{"formula": "zinc-blende ZnSe", "sg": "F-43m", "case": "-2.25% biaxial strain in the (110) plane", "xc": "PBEsol", "lowest zone-centre optic mode frequency (negative when imaginary) [1/cm]": 216.1}
{"formula": "Hf2Ga6C", "sg": "Fm-3m", "xc": "PBEsol", "lowest zone-centre optic mode frequency (negative when imaginary) [1/cm]": -179.9}
{"formula": "RuNiAl2", "sg": "P4/mmm", "case": "(001) biaxial strain, ε = -0.8%", "xc": "PBEsol", "lowest zone-centre optic mode frequency (negative when imaginary) [1/cm]": 175.8}
{"formula": "C", "case": "nanosheet, in-plane εxx = εyy = -1.2%", "xc": "LDA", "lowest zone-centre optic mode frequency (negative when imaginary) [1/cm]": 828.9}